{"formula": "NiAl6", "sg": "R-3", "case": "(11-20) surface, 11.0 Å film", "xc": "r2SCAN+rVV10", "surface energy σ [J m⁻²]": 1.2}
{"formula": "Zn₂CuY₃Mg₃", "sg": "P6̄2m", "case": "(101̄0) surface, film 6.4 angstroms in thickness", "xc": "r2SCAN+SOC", "DOS near E_F (about ±0.2 eV) [states/eV per atom]": 1.031}
{"formula": "chalcopyrite InCuTe₂", "case": "Mn_{In} center, 25% Mn-doped", "xc": "TASK", "remark": "doubtful: the moment doesn't fit the electron count, so bands are partly filled on this k-mesh", "theoretical largest spacing between adjacent energy levels near the Fermi level [eV]": 0.753, "theoretical E_gap (HOMO-LUMO) [eV]": 0.000, "experiment": "InCuTe2 (I-42d): band gap = 0.97 eV (single crystal, 300 K, direct, n-type, In-annealed, optical absorption)"}
{"formula": "GaTaO4", "sg": "Pbcn", "xc": "r2SCAN", "cell parameter a [angstrom]": 4.504, "unit-cell parameter b [angstrom]": 11.59, "unit-cell parameter c [angstrom]": 4.851}
{"formula": "GaScMg", "sg": "P6₃/mmc", "case": "(101̄0) surface, film 16.4 angstroms in thickness", "xc": "optB88-vdW", "DOS near E_F (about ±0.2 eV) [states/eV per atom]": 0.696}
{"formula": "ordered Ba₀.₇₅Sr₀.₂₅TaIr", "sg": "I4mm", "xc": "r2SCAN", "ΔH_f [eV/atom]": -0.4}
{"formula": "Al₈Fe₅", "sg": "I4̄3m", "case": "Au_{Fe} center (12-fold site), 1 out of 10", "xc": "PBEsol", "DOS near E_F (about ±0.4 eV) [states/eV per atom]": 0.544, "spin polarisation of the electronic states near the Fermi level [%]": -50.73, "M_tot per cell [μ_B]": 12.66, "highest spin moment of any atom [μ_B]": 1.861}
{"formula": "ordered Mg₀.₂Zn₀.₈Rh", "sg": "P4/mmm", "case": "(1 1 0) surface, film 6.4 angstroms in thickness", "xc": "r2SCAN", "work function φ [eV]": 4.7}
{"formula": "ordered Mg₀.₄Zn₀.₆S", "sg": "I4̄m2", "xc": "GAM", "theoretical band gap E_g [eV]": 3.0}
{"formula": "Sn7SiGe8", "sg": "P1", "case": "neutral Si-on-Sn antisite (site 1 of 7), 32-atom cell", "xc": "HSE06", "theoretical E_gap (HOMO-LUMO) [eV]": 0.146}
{"formula": "SnGe₅SSe₅", "sg": "Pm", "case": "Te_{Se} center (site 5 of 5), 1 out of 10", "xc": "r2SCAN", "theoretical largest spacing between adjacent energy levels near the Fermi level [eV]": 0.237, "theoretical E_gap (HOMO-LUMO) [eV]": 0.237}
{"formula": "Y₃CeS₆", "sg": "P2₁/m", "case": "(0 1 0) surface, film 7.8 angstroms in thickness", "xc": "PBEsol", "surface energy σ [J m⁻²]": 0.9}
{"formula": "Cs2PdI2Br4", "sg": "I4/mmm, #139", "case": "neutral I-on-Pd antisite, 36-atom simulation cell, with respect to the elemental phases", "xc": "r2SCAN+D3(BJ)-ATM", "remark": "doubtful: it includes the strain energy of another functional's geometry", "formation energy [eV]": 1.8}
{"formula": "NiFe₂Mn", "sg": "R3̄m", "case": "(112̄0) surface, film 3.6 angstroms in thickness", "xc": "PBEsol", "remark": "doubtful", "work function φ [eV]": 4.2}
{"formula": "IrCo3Ni4", "sg": "C2/m", "case": "neutral Co-on-Ir antisite, 32-atom cell", "xc": "PBEsol", "DOS near E_F (about ±0.4 eV) [states/eV per atom]": 1.231, "spin polarisation of the electronic states near the Fermi level [%]": -53.23, "M_tot per cell [μ_B]": 33.29, "highest spin moment of any atom [μ_B]": 1.744}
{"formula": "Na2CoSe2", "sg": "Ibam, #72", "case": "neutral Co-on-Na antisite, supercell size: 30 atoms", "xc": "PBEsol", "remark": "not the ground state", "DOS near E_F (about ±0.4 eV) [states/eV per atom]": 0.740, "spin polarisation of the electronic states near the Fermi level [%]": -40.54, "M_tot per cell [μ_B]": 15.61, "highest spin moment of any atom [μ_B]": 2.081}
{"formula": "Cd₃S₂Te", "sg": "Imm2", "case": "(0 1 0) surface, film 19.3 angstroms in thickness", "xc": "HSE06", "IP [eV]": 5.7}
{"formula": "Ir₃Mg₂Sb", "sg": "P3̄m1", "xc": "HSE06", "theoretical band gap E_g [eV]": 0.0}
{"formula": "Ag₄NiSc₅", "sg": "P4/mmm", "case": "(1 1 0) surface, film 9.3 angstroms in thickness", "xc": "r2SCAN", "surface energy σ [J m⁻²]": 1.2}
{"formula": "MgCd2Zn2O5", "sg": "I-4m2", "case": "neutral O vacancy (next to 4 Zn), 50-atom cell, from the pure elements", "xc": "PBEsol+D3", "remark": "doubtful: it includes the strain energy of another functional's geometry", "formation energy [eV]": 4.1}
{"formula": "ordered Zr₀.₅Ti₀.₅NiGe", "sg": "R3m", "case": "(112̄0) surface, film 6.0 angstroms in thickness", "xc": "PBEsol", "work function φ [eV]": 4.1}
{"formula": "ordered AlP₀.₃₇₅As₀.₅Sb₀.₁₂₅", "sg": "Pm", "case": "neutral V_{P} center (site 2 of 3), relative to the pure elements, supercell of 64 atoms", "xc": "PBEsol", "formation energy [eV]": 3.6}
{"formula": "AlCuRu₄Mo₂", "sg": "R3̄m", "xc": "PBEsol", "incompressibility [GPa]": 275}
{"formula": "AuKRbAs", "sg": "Ama2", "case": "(1 1 0) surface, film 12.1 angstroms in thickness", "xc": "PBEsol", "average nearest-neighbor distance [angstrom]": 2.892, "height difference between the highest and lowest nuclei in the film [angstrom]": 12.92, "shortest interatomic distance [angstrom]": 2.421}